DFT results

| compound | symmetry | system | functional | remark | result | lab value |
|---|---|---|---|---|---|---|
| intermetallic Mg8Pt2Ni | C2/m | - | PBEsol | - | density of states within about 0.4 eV of the Fermi level 0.389 states/eV per atom | - |
| BaAu2SnS4 | I222 | Cl substituting for S, 1 in 16 | r2SCAN | - | substitution energy 0.28 eV | - |
| Fr2PdBr6 | Fm-3m | Cu substituting for Pd, 1 in 4 | PBEsol | doubtful: the moment doesn't fit the electron count, so bands are partly filled on this k-mesh | net spin moment of the cell 1.19 μB; largest spin moment on one atom 0.322 μB | - |
| intermetallic CoPd8 | I4/mmm | - | OFR2 | - | theoretical band gap 0.00 eV | - |
| niobium aluminum carbide (Nb3AlC) | Cmcm | - | r2SCAN | - | reflectance at 589 nm 52.71 %; refractive index at 589 nm 3.542; extinction coefficient at 589 nm 3.054; refractive index at 193 nm 1.940; extinction coefficient at 193 nm 2.150 | - |
| Ag2VAsO6 | P-1 | niobium-on-vanadium substitution, 1 in 4 | HSE06 | - | substitution energy -1.20 eV | - |
| HfZr3Ni6 | Cm | - | LDA | doubtful: it includes the strain energy of another functional's geometry | formation energy -0.42 eV per atom | - |
| RuRh5Pd2 | I4/mmm | - | r2SCAN | - | lattice constant a 3.819 Å; lattice constant c 15.35 Å | - |
| Hf2AsP | R3m | - | PET-OMAD-S (machine-learned potential) | - | elastic constant C44 116.1 GPa; Poisson's ratio (Hill average) 0.267; longitudinal speed of sound in a polycrystal 4.775 km/s; transverse speed of sound in a polycrystal 2.694 km/s; elastic Debye temperature 338.0 K | - |
| Ga4AlBAs4Sb2 | Cm | - | HSE06 | - | formation energy -0.27 eV per atom | - |
| Pt3SeS5 | Cm | - | mTASK | doubtful | hole mass (harmonic mean over directions) 1.292 m_e | - |
| intermetallic Ag3Cu7 | P4/mmm | - | MACE-MPA-0 (machine-learned potential) | - | formation energy 0.05 eV per atom | - |
| intermetallic Co3PdNi2(11-20) surface | P3m1 | 5.1 Å film | HSE06 | - | theoretical band gap 0.00 eV | - |
| intermetallic Mo2Ru3Ni(11-20) surface | P-6m2 | 6.8 Å film | HSE06 | - | net magnetic moment 0.22 μB per atom | - |
| Zn2STe | Cm | neutral antisite sulfur on the zinc sublattice (site 2 of 6), 36-atom cell | HSE06 | - | theoretical widest gap near the Fermi level 1.170 eV; theoretical gap between filled and empty levels 1.170 eV | undoped ZnS0.5Te0.5 (alloy): band gap 2.36 eV |
| titanium tantalum silicide (TiTa2Si2) | P4/mbm | germanium-on-silicon substitution, 1 in 12 | PBEsol | - | substitution energy 0.63 eV | - |